Calculated properties

Calculations on isolated Cl adatom on an unsupported SnO monolayer with HSE yield a most stable charge with Fermi level in mid gap of -1 e, a highest stable charge of 1 e and a lowest stable charge of -1 e.
With dielectric-dependent range-separated hybrid r2SCAN, we obtain for substitutional defect Ni_S in an unsupported 1T-HfS<sub>2</sub> sheet one monolayer thick (remark: a further charge may be stable) a most stable charge with Fermi level in mid gap of 1 e, a highest stable charge of 2 e and a lowest stable charge of 0.00 e.
Calculations on the Al adatom on the Se side of free-standing monolayer Janus 2H-WSSe with HSE yield a most stable charge with Fermi level in mid gap of 1 e, a highest stable charge of 1 e and a lowest stable charge of 0.00 e.
With r2SCAN+rVV10, we obtain for an adatom of W on free-standing monolayer WSe2 (2H) under 4% biaxial tension a most stable charge with Fermi level in mid gap of 0.00 e.
With rev-vdW-DF2, we obtain for an adatom of Cl on free-standing monolayer WS2 (2H) under 2% biaxial tension a most stable charge with Fermi level in mid gap of 0.00 e.